Simulation summary

Hf4NbCN4 (R3m), neutral missing hafnium atom (site 2 of 4), cell size N_atoms = 30; LDA; electronic density of states near the Fermi level (within about 0.4 eV) 0.204 states/eV per atom
CrB-type yttrium monosilicide (Cmcm), zirconium-on-yttrium substitution, 1 out of 16; r2SCAN; electronic density of states near the Fermi level (within about 0.4 eV) 0.484 states/eV per atom